At the DFT-r2SCAN level, fluorine replacing oxygen in o-HfO₂ [Pca2₁] (3-fold Hf-coordinated O site, mean distance 2.10 Å, total magnetic moment 0 μB for q = +1 and 1 μB for q = 0) (remark: one charge is never the lowest (negative U)) shows a mass-weighted displacement ΔQ between charge states +1 and 0 of 2.65 amu^½ Å and a largest atom displacement on changing charge state, +1/0 of 0.22 angstrom.